DFT results

transition-state theory on r²SCAN+rVV10 predicts that the reaction O-[C3H9Si]* + MoO2Cl2 → O-MoOCl2(O[C3H9Si])* at a full inhibitor layer of hexamethyldisilazane (bound by SiMe3(NHSiMe3) + H* → SiC3H9* + SiC3H11N; 2.8 per nm²) on amorphous SiO2 with 4.1 OH per nm² (1.45 nm² cell, gas at 10 Pa) (remark: not checked against measurements; one patch of a glass that a learned potential made; the product can fall back, so it assumes a further step that takes 1 s; the slab has a lower form; with estimated vibrations) has a log10(r$_{net}$ / s⁻¹) per site at 250 °C, competing reactions neglected of -11.2, a log10(r$_{net}$ / s⁻¹) per site at 400 °C, competing reactions neglected of -11.2 and a log10(r$_{net}$ / s⁻¹) per site at 550 °C, competing reactions neglected of -11.7.